When CdHgZn2S4 (Aem2) is calculated with Stillinger-Weber (force field), the V/N is 22.3 Å³/atom.
When Li2MgSnS4 (Pc) is calculated with r²SCAN+rVV10, the V/N is 22.0 Å³/atom.